Compound & Symmetry & Case & Method & Remark & Result & lab value \\
\hline
RuCo$_2$CuAl$_4$ & I4/mmm & - & r2SCAN+rVV10 & - & cell volume per atom 12.1 Å³ per atom & - \\
V$_3$Mo & Immm & (100) facet, 9.0 Å thick film & SOGGA & - & density of states within about 0.2 eV of the Fermi energy 1.476 states/eV per atom & - \\
monoclinic silver carbonate & - & - & DD-RSH-CAM & - & theoretical largest energy gap near the Fermi level 3.201 eV; theoretical energy gap between occupied and unoccupied states 3.201 eV & band gap 2.5 eV (monoclinic) \\
MgZn$_3$O$_4$ & P2$_1$/m & neutral oxygen vacancy (next to 6 Zn), relative to the pure elements, supercell of 32 atoms & r2SCAN meta-GGA & - & defect formation enthalpy ΔH$_f$ 4.72 eV & - \\
Y$_3$IrPdAgIn$_3$ & P3 & neutral indium vacancy, cell size N$_{atoms}$ = 27 & GGA-PBEsol & - & density of states within about 0.4 eV of the Fermi energy 0.569 states/eV per atom & - \\
Mn6Co5Ge & Cmmm & - & PET-OMat-S (machine-learned potential) & - & G$_H$ 70.39 GPa; VRH-averaged elastic modulus E 179.4 GPa; Poisson's ratio (Hill) 0.275; v$_L$ (polycrystal) 5.346 km s⁻¹; S-wave velocity of the polycrystalline material 2.980 km s⁻¹; Debye temperature derived from elastic moduli 429.5 K & - \\
BaInTaO$_5$ & C2/c & neutral barium vacancy, cell size N$_{atoms}$ = 32 & GGA-PBEsol & - & cell spin magnetic moment 2 μB; max. atomic spin moment m$_s$ 0.407 μB & - \\
Hf2TaNbN2 & P4mm & - & r2SCAN meta-GGA & - & D$_{calc}$ 12.95 g/cc; ⟨d$_{NN}$⟩ 2.173 Å; average Nb nearest-neighbor distance 2.180 Å; average Ta nearest-neighbor distance 2.158 Å & - \\
CaAg2TeSe4 & Imma & (110) surface, 8.5 Å film & r2SCAN meta-GGA & - & EA 4.67 eV & - \\
RhAg$_8$ & I4/mmm & (110) facet, 12.0 Å thick film & GGA-PBEsol & - & theoretical band-gap energy 0.00 eV & - \\
TiSnS4 & P-3m1 & Al substituting for Ti, 12.5% Al & HSE12s & - & theoretical largest energy gap near the Fermi level 0.865 eV; theoretical energy gap between occupied and unoccupied states 0.000 eV & - \\
α-magnesium nitride & - & selenium substituting for nitrogen (site 1 of 2), 1 of 16 replaced & PBEsol+D3(BJ) & doubtful: it includes the strain energy of another functional's geometry & substitutional energy 1.99 eV & - \\
SrAl$_2$P$_2$ & P6$_3$/mmc & neutral phosphorus vacancy, cell size N$_{atoms}$ = 40 & AM05 & doubtful: the moment doesn't fit the electron count, so bands are partly filled on this k-mesh & cell spin magnetic moment 0.550 μB; max. atomic spin moment m$_s$ 0.073 μB & - \\
CoPdMnNi & C2/m & - & GGA-PBEsol & - & magnetic moment 0.84 μ_B/atom & - \\
Ru$_3$Sn$_2$S$_2$ & R-3m & - & r2SCAN meta-GGA & - & lattice parameter along the a axis 5.634 Å; lattice parameter c 13.38 Å & - \\
Ni$_3$GeSi & - & thin (11-20)-oriented layer, slab thickness of about 8 Å, surface indexed in the ordered cell & r2SCAN meta-GGA & - & density of states within about 0.2 eV of the Fermi energy 0.501 states/eV per atom & - \\